Al substituting for Hf paired with an O vacancy at the 180° domain wall on (010) in polar orthorhombic (Pca2₁) HfO2, with the tetragonal pattern kept and the polar layers in register, charge +1, defect at (0, 0, 0) and (-0.25, -0.25, -0.25) of the non-polar parent's cell, 3-fold O site, one defect per 53 Å² of wall by LDA on r²SCAN+rVV10 geometries (remark: not checked against measurements; the defect partly reverses its neighbours; uncorrected for its images' field, which can attract the wall) -> abs(ΔE) between the two domains 0.743 eV
La substituting for Hf paired with an O vacancy at the 180° domain wall on (010) in polar orthorhombic (Pca2₁) Hf0.5Zr0.5O2, with the tetragonal pattern reversed and the polar layers in register, which is locally Pbca, cations ordered in planes that alternate along c, charge +1, defect at (0, 0, 0) and (-0.25, -0.25, 0.25) of the non-polar parent's cell, 3-fold O site, one defect per 53 Å² of wall by PBEsol on r²SCAN+rVV10 geometries (remark: not checked against measurements; uncorrected for its images' field, which can attract the wall; the defect changes its form as the wall passes) -> abs(ΔE) between the two domains 0.001 eV